DFT results

## Sr2TaNO3 (space group Cmcm)
DFT (PBEsol) results
polycrystalline shear modulus in the Voigt-Reuss-Hill approximation: 74.95 GPa
Young's modulus (Voigt–Reuss–Hill average): 190.3 GPa
polycrystalline Poisson's ratio ν (Hill average): 0.270
longitudinal wave speed cL in a polycrystal: 5.907 km s⁻¹
transverse elastic wave velocity in the polycrystal: 3.317 km s⁻¹

## YPdAg4 (space group F-43m)
hybrid DFT (HSE06) results
remark: without LO-TO splitting
ω_max(Γ): 261 1/cm

## In5GaAl2O12 (space group P1), +2% biaxial strain in the (100) plane
DFT (r2SCAN) results
out-of-plane strain ε⊥ for the (100) orientation: -1.935 %

## AgBiOSe (space group P4/nmm)
DFT-LDA results
remark: without LO-TO splitting
ω_max(Γ): 411 1/cm

## Mg4IrAgSn2 (space group P-6m2)
DFT (PBEsol) results
density of states N(E) averaged over approximately EF ± 0.2 eV: 0.257 states/eV per atom
polycrystalline shear modulus in the Voigt-Reuss-Hill approximation: 33.78 GPa
Young's modulus (Voigt–Reuss–Hill average): 88.75 GPa
single-crystal elastic constant C11: 151.5 GPa
single-crystal elastic constant C12: 103.7 GPa
single-crystal elastic constant C13: 22.58 GPa

## BeCd3S2Se2 (space group R3m)
vdW-DF-cx results
calculated minimum vertical band gap: 0.799 eV

## HfTiN2 (space group P-3m1)
SevenNet-0 (machine-learned potential) results
single-crystal elastic constant C44: 114.9 GPa
polycrystalline Poisson's ratio ν (Hill average): 0.314
longitudinal wave speed cL in a polycrystal: 6.658 km s⁻¹
transverse elastic wave velocity in the polycrystal: 3.466 km s⁻¹
Debye temperature from elastic constants: 523.8 K

## Al2B3N5 (space group I-4m2), pressurized to 2 GPa
DD-PBE0 results
calculated minimum vertical band gap: 5.153 eV